Calculated properties

[r2SCAN molecular dynamics] originally bare monoclinic HfO2(-111) to which HF has been added at 3.1 per nm², recoil ejection of HfF from the surface, COM kick to HfF along the outward normal, E_recoil = 25.49 eV, 5 Hf-O bonds to slab, group's Hf at depth 2.23 Å from topmost atom, A_cell = 1.31 nm², T = 0 K, one run: HfFO2 desorption angle, measured from the normal as it comes clear = 38 deg, surface-parallel component of the HfFO2 translational energy at escape = 1.14 eV, rovibrational kinetic energy of HfFO2 as it clears the surface = 1.50 eV, slab kinetic energy as HfFO2 clears the surface = 3.78 eV, Δr_max of the slab atoms as the ejected HfFO2 comes clear = 2.25 angstrom